We ran r²SCAN on the (012) surface of Ti2Si3 (Fmmm) and found that its work function is 4.33 eV.

When a (112) slab of LiNdSb2 (P4/nmm) is calculated with r²SCAN, the work function is 4.30 eV.

When a (010) slab of SrPtIn4 (Cmcm) is calculated with r²SCAN, the work function is 4.05 eV.

When the (10-1) surface of Sr3Zn2Bi4 (C2/m) is calculated with r²SCAN+rVV10, the work function is 3.67 eV.

When a (201) slab of La2Cu2Sn (P4/mbm) is calculated with r²SCAN, the work function is 3.26 eV.

We ran r²SCAN on the (041) surface of Sc2ZnN (Cmcm) and found that its work function is 3.83 eV.

We ran r²SCAN on a (010) slab of Mn2Ni5Ge (Pbam) and found that its work function is 4.63 eV.

We ran r²SCAN on a (100) slab of Mg2Pd3Au (Cmmm) and found that its work function is 4.29 eV.